How well do first-principles methods describe Tl2GeSe3 (P-1)?

Density: calculated: DFT-PBEsol 7.053 g/cm³; DFT-r2SCAN 6.51 g/cm³; HSEsol 6.88 g/cm³; r2SCAN+rVV10 6.86 g/cm³ | experiment: 6.81 g/cm³ (triclinic, X-ray density)
Band gap: calculated: DFT-PBEsol 0.81 eV; HSEsol 1.57 eV; SOGGA 0.80 eV; DFT-r2SCAN 1.39 eV; TPSSh 1.75 eV; DFT (LDA) 1.00 eV; MVS 1.44 eV; DFT-HSE06 1.60 eV; optB88-vdW 0.88 eV; DD-r2SCANH with spin-orbit coupling 1.93 eV; WC 1.09 eV; B3PW91 1.87 eV; GLLB-SC 2.08 eV; r2SCAN+rVV10 1.24 eV | experiment: 1.7 eV (triclinic)